Simulation summary

Task: estimate the HSE06@PBE result for Sn2GeSeTe2 [P3m1] (remark: doubtful: the step to a band edge, which was taken from another method's bands, may not hold here).
Answer: theoretical bandgap energy 0.18 eV

Q: What does PET-OMAD-S (machine-learned potential) give for ThCr2Si2-type Pd2BaAs2?
A: The V/N is 20.6 Å³/atom.

Q: What does PET-MAD-S 1.6+D3(BJ) (machine-learned potential) give for In4Se3S [Pmn21]?
A: The B0 is 29 GPa.

Task: estimate the r²SCAN result for a neutral Cs-site vacancy (V_{Cs}) in cesium tetrachloropalladate(II) [P4/mmm] (28-atom cell).
Answer: total spin moment per cell 1 Bohr magnetons and highest spin magnetic moment among all atomic sites 0.144 Bohr magnetons